Simulation summary

- NaAgGa2S4 (I-4), neutral Ag-on-Ga antisite (site 1 of 2), 32-atom cell: HSE06 calculated largest spacing between adjacent energy levels near the Fermi level 2.248 eV, calculated gap between the highest occupied and lowest unoccupied levels 0.000 eV, net magnetic moment of the simulation cell (spin only) 2 Bohr magnetons, maximum local spin moment 0.277 Bohr magnetons
- tetragonal Na2TlNbO4 (I-42m), substitutional Ta on the Nb site, site fraction 1/4: HSE06 calculated largest spacing between adjacent energy levels near the Fermi level 4.574 eV, calculated gap between the highest occupied and lowest unoccupied levels 4.574 eV